Calculated properties

formula; symmetry; system; functional; result
BaMoF6; No. 166; -; MACE-MPA-0 (machine-learned potential); lowest optical phonon at the zone centre (negative if imaginary) 39.14 cm⁻¹
ordered RhIn0.2Al0.8; No. 123; -; DFT (PBEsol); "lowest optical phonon at the zone centre (negative if imaginary) 67.83 cm⁻¹; resistivity from phonons at 300 K (in the basal plane) 6.136 μΩ cm; resistivity from phonons at 300 K (along c) 6.895 μΩ cm; electron-phonon coupling constant λ 0.149; electrons' mean free path at 300 K 37.42 nm"
VSi; No. 198; -; r2SCAN meta-GGA; lowest optical phonon at the zone centre (negative if imaginary) 168.4 cm⁻¹
ordered Cd0.25Hg0.5Zn0.25S; No. 8; uniaxially strained by -1.5% along [100], zero transverse strain; HSE06 hybrid DFT; lowest optical phonon at the zone centre (negative if imaginary) 25.60 cm⁻¹
indium(I) selenide; No. 164; -; r2SCAN meta-GGA; lowest optical phonon at the zone centre (negative if imaginary) 80.72 cm⁻¹
L12 TaIr3; No. 221; at 4 gigapascals; HSE06 hybrid DFT; lowest optical phonon at the zone centre (negative if imaginary) 132.7 cm⁻¹
NaLi2BiI6; No. 146; -; WC; lowest optical phonon at the zone centre (negative if imaginary) 39.17 cm⁻¹
germanium ditelluride; No. 14; -; r2SCAN+D3(BJ); lowest optical phonon at the zone centre (negative if imaginary) 25.49 cm⁻¹
Hf2PtS3Se3; No. 156; -; rVV10; lowest optical phonon at the zone centre (negative if imaginary) 20.67 cm⁻¹
WMo5; No. 65; -; DFT (PBEsol); lowest optical phonon at the zone centre (negative if imaginary) 129.1 cm⁻¹
CsK2TlCl4; No. 10; -; r2SCAN meta-GGA; "lowest optical phonon at the zone centre (negative if imaginary) 31.23 cm⁻¹; mean electronic relative permittivity 2.635; long-wavelength refractive index (mean over directions) 1.623"
In3Ga2As2Bi3; No. 160; with the lattice vectors of In3Ga2As2Sb3; DFT (PBEsol); lowest optical phonon at the zone centre (negative if imaginary) 15.25 cm⁻¹